the electron-impact fragmentation of MnCl3 gas into the cation MnCl2⁺ and the atomic anion Cl⁻ was studied in CCSD(T)//ωB97X-D3(BJ) (remark: not checked against measurements; spin-contaminated), where its 0 K thermochemical limit for the reaction equals 8.85 eV.
Within PBE0-D3(BJ)//ωB97X-D3(BJ), the gas-phase dissociative electron attachment e⁻ + Pd(CO)2 → Pd(CO)⁻ + CO (remark: not checked against measurements) is found to have a 0 K thermochemical limit for the reaction of 0.97 eV.
Within ωB97M-V//ωB97X-D3(BJ), the gas-phase dissociative electron attachment e⁻ + InMe(NEtMe) → InMe⁻ + NEtMe (remark: not checked against measurements) is found to have a 0 K thermochemical limit for the reaction of 0.92 eV.
the gas-phase dissociative ionization e⁻ + InH2(OiPr) → InH(OiPr)⁺ + H + 2 e⁻ was studied in ωB97M-V//ωB97X-D3(BJ) (remark: not checked against measurements), where its 0 K thermochemical limit for the reaction equals 9.66 eV.